Simulation summary

Within DFT-PBEsol, LaNiGa (P63/mmc) is found to have a lowest zone-center optical phonon frequency (negative if imaginary) of 69.13 cm^-1.
Mo3 Ta3 V2 (Immm, No. 71) was studied in SevenNet-0 (machine-learned potential), where its lowest zone-center optical phonon frequency (negative if imaginary) equals 58.85 cm^-1.
Ag2 Au1 Mg3 (P4/mmm, No. 123) was studied in EAM (force field), where its lowest zone-center optical phonon frequency (negative if imaginary) equals 79.30 cm^-1.
Within MACE-MPA-0 (machine-learned potential), Al2 Cu1 Ni1 (R3m, No. 160) is found to have a lowest zone-center optical phonon frequency (negative if imaginary) of 92.88 cm^-1.
ordered Hf₀.₆Ti₀.₄C (Immm, No. 71) was studied in MACE-MPA-0 (machine-learned potential), where its lowest zone-center optical phonon frequency (negative if imaginary) equals 125.9 cm^-1.
Within PET-MAD-S 1.6 (machine-learned potential), Ga3 Rh2 Ru1 (P4/mmm, No. 123) is found to have a lowest zone-center optical phonon frequency (negative if imaginary) of 83.81 cm^-1.
As2 Ca1 La2 (P4/mbm, No. 127) was studied in DFT-PBEsol, where its lowest zone-center optical phonon frequency (negative if imaginary) equals 73.40 cm^-1.
Within MACE-MPA-0+D3(BJ) (machine-learned potential), CaMgSbI (R-3m) is found to have a lowest zone-center optical phonon frequency (negative if imaginary) of 33.47 cm^-1.
B2 C1 Y1 (Pbam, No. 55) was studied in PET-OMat-S (machine-learned potential), where its lowest zone-center optical phonon frequency (negative if imaginary) equals 150.6 cm^-1.
Within DFT (r2SCAN), Co1 Rh1 Sn1 Ti1 (F-43m, No. 216) (remark: not the ground state) is found to have a lowest zone-center optical phonon frequency (negative if imaginary) of 179.2 cm^-1.
Within PET-OMAD-S+D3(BJ) (machine-learned potential), Bi5 S3 Sb1 Te6 (Cm, No. 8) is found to have a lowest zone-center optical phonon frequency (negative if imaginary) of 31.72 cm^-1.
Li1 Lu1 Te2 (R-3m, No. 166) was studied in DFT-PBEsol, where its lowest zone-center optical phonon frequency (negative if imaginary) equals 94.92 cm^-1.
Nb2WMo4 (Fmm2) was studied in PET-OMAD-S (machine-learned potential), where its lowest zone-center optical phonon frequency (negative if imaginary) equals 53.54 cm^-1.
Within DFT-PBEsol, Ag5 Cu4 (I4/mmm, No. 139) is found to have a lowest zone-center optical phonon frequency (negative if imaginary) of 50.76 cm^-1.
Al2 In1 N1 P2 (I-4m2, No. 119) was studied in MACE-MPA-0+D3(BJ) (machine-learned potential), where its lowest zone-center optical phonon frequency (negative if imaginary) equals 75.03 cm^-1.
Within DFT-PBEsol, InGa4Al (C2/m) is found to have a lowest zone-center optical phonon frequency (negative if imaginary) of 56.08 cm^-1.
Within DFT-PBEsol, Cd2HgS2Te (I-4m2) is found to have a lowest zone-center optical phonon frequency (negative if imaginary) of 34.75 cm^-1.
O8 W2 Zr1 (P-3m1, No. 164) was studied in rVV10, where its lowest zone-center optical phonon frequency (negative if imaginary) equals 27.49 cm^-1.
Within PET-MAD-S 1.6+D3(BJ) (machine-learned potential), C3 Si2 Ti1 (P3m1, No. 156) is found to have a lowest zone-center optical phonon frequency (negative if imaginary) of 158.4 cm^-1.
Pd2 Sn1 Ti1 (I4/mmm, No. 139) was studied in PET-OMat-S (machine-learned potential), where its lowest zone-center optical phonon frequency (negative if imaginary) equals 94.24 cm^-1.
Within PET-MAD-S 1.6+D3(BJ) (machine-learned potential), Bi1 Ir1 Th1 (F-43m, No. 216) is found to have a lowest zone-center optical phonon frequency (negative if imaginary) of 107.3 cm^-1.
Ba3 Fe1 O6 Sb2 (P-3m1, No. 164) was studied in MACE-MPA-0 (machine-learned potential) (remark: not the ground state), where its lowest zone-center optical phonon frequency (negative if imaginary) equals -73.74 cm^-1.
Within PET-OMat-S (machine-learned potential), Au1 C2 Sb1 Ti4 (P-6m2, No. 187) is found to have a lowest zone-center optical phonon frequency (negative if imaginary) of 65.17 cm^-1.
ordered ZnS₀.₄Te₀.₆ (I-4m2, No. 119) was studied in PET-OMat-S (machine-learned potential), where its lowest zone-center optical phonon frequency (negative if imaginary) equals 43.83 cm^-1.